We ran DFT (PBE) on the (001) face of ordered Hf0.5Ti0.5Si2 (No. 13) (6.3 Å thick) (remark: doubtful: it includes the strain energy of another functional's geometry) and found that its surface energy is 2.07 J/m2.
When the (010) face of Ta2O5 (No. 65) (19.5 Å thick) is calculated with MACE-MPA-0 (machine-learned potential), the surface energy is 0.69 J/m2.
When the (100) face of β-Ga2O3 (6.0 Å thick) is calculated with PW91 (remark: doubtful: it includes the strain energy of another functional's geometry), the surface energy is 0.42 J/m2.
We ran PET-OMat-S (machine-learned potential) on the (11-20) face of ordered MnSe0.5Te0.5 (No. 160) (6.3 Å thick) (remark: not the ground state) and found that its surface energy is 0.32 J/m2.
We ran DFT (PBE) on the (001) surface of PdNiSi2 (P21) (9.3 Å film) (remark: doubtful: it includes the strain energy of another functional's geometry) and found that its surface energy is 0.63 J/m2.
We ran DFT (PBE) on the (11-20) face of PtNiAl3 (No. 156) (8.3 Å thick) and found that its surface energy is 1.49 J/m2.
When the (001) face of C54-TiSi2 (6.4 Å thick) is calculated with DFT (LDA), the surface energy is 2.34 J/m2.
When the (10-10) face of LaNiZn (No. 189) (12.6 Å thick) is calculated with PET-OMat-S (machine-learned potential), the surface energy is 1.02 J/m2.